compound	symmetry	case	method	result
monoclinic Ba3Ca2SnS6	C2, #5	-	r2SCAN meta-GGA	lowest zone-center optical phonon frequency (negative if imaginary) 46.36 1/cm; mean electronic dielectric constant ε∞ 5.235; directionally averaged long-wavelength refractive index 2.288
orthorhombic ordered In0.5Al0.5As0.5Sb0.5	Pmmn, #59	-	DFT (PBEsol)	lowest zone-center optical phonon frequency (negative if imaginary) 44.72 1/cm
tetragonal Y6Co4NiPd	I4/mmm, #139	uniaxial [100] strain of +2.4%, laterally clamped	r2SCAN meta-GGA	lowest zone-center optical phonon frequency (negative if imaginary) 63.22 1/cm
orthorhombic ScAl2B2N5	Imm2, #44	-	HSE06 hybrid DFT	lowest zone-center optical phonon frequency (negative if imaginary) 117.6 1/cm